First-principles data

optB88-vdW//rev-vdW-DF2 predicts that HCOO adlayer on the Mo(111) surface (slab area 1.2 × 10⁻¹⁴ cm² per cell) (remark: the surface itself rearranges; a forced packing, past saturation) has an adsorbate formation energy, averaged over all adsorbates at 12.5/nm², with respect to H2O(g), CH4(g) and H2(g) of 1.00 eV.